Computed values

| Formula | Symmetry | System | Functional | Remark | Result |
|---|---|---|---|---|---|
| V-Ga-Ru compound VGaRu<sub>2</sub> | No. 123 | - | DFT (PBEsol) | - | bulk elastic modulus 259 GPa |
| CoAg4Sn | C2/m | - | PET-OMat-S (machine-learned potential) | - | bulk elastic modulus 87 GPa |
| potassium sodium tantalum oxide KNaTa<sub>2</sub>O<sub>6</sub> | No. 225 | - | HSE06 hybrid DFT | - | calculated E<sub>gap</sub> 3.61 eV |
| Ag-Au compound Ag<sub>2</sub>Au | No. 139 | - | DFT (PBEsol) | - | softest optical mode frequency at q = 0 (negative if unstable) 84.05 cm-1 |
| C2 Si1 Ti1 | No. 156 | at 3 GPa | r2SCAN meta-GGA | - | volume strain ε<sub>V</sub> -1.578 % |
| Ag1 Mg1 Na1 S4 Sn1 | No. 82 | - | r2SCAN meta-GGA | - | average electron effective mass 0.29 m0 |
| Ca-Zn-In compound CaZn<sub>2</sub>In | No. 123 | - | vdW-DF-cx | - | softest optical mode frequency at q = 0 (negative if unstable) 91.01 cm-1 |
| S3 Se3 Te2 W4 | No. 1 | - | r2SCAN+rVV10 | doubtful: it includes the strain energy of another functional's geometry | E<sub>f</sub> -0.57 eV/atom |
| Al1 As1 Ga3 P3 | No. 38 | - | HSE06 hybrid DFT | - | E<sub>f</sub> -0.54 eV/atom |
| Mg6 S5 Te1 | No. 8 | - | HISS | - | calculated minimum direct band gap 3.067 eV |
| strontium tin iodide Sr<sub>2</sub>SnI<sub>6</sub> | No. 12 | - | HSE06 hybrid DFT | - | calculated E<sub>gap</sub> 3.02 eV |
| Ta-Co-Cu compound Ta<sub>2</sub>Co<sub>3</sub>Cu | No. 166 | [0001]–[1-100] shear strain: +6.75% | CHGNet 0.3.0 (machine-learned potential) | - | energy relative to the unstrained structure 8.265 meV per atom; shear stress τ 3.242 GPa |
| Ti-Ni-Zn compound Ti<sub>4</sub>NiZn | No. 123 | - | DFT-LDA | - | density of states N(E) averaged over approximately E<sub>F</sub> ± 0.2 eV 0.860 states/eV per atom |
| Ag-Au-Sn compound AgAu<sub>5</sub>Sn<sub>2</sub> | No. 139 | - | r2SCAN meta-GGA | without LO-TO splitting | highest Γ-point phonon frequency 134 cm-1 |
| Ba-Rh-Ga compound BaRh<sub>2</sub>Ga | No. 166 | - | HSE06 hybrid DFT | - | V/N 23.8 A^3/atom |
| B1 Sb2 Ti6 | No. 189 | - | DFT (PBEsol) | - | V/N 16.2 A^3/atom |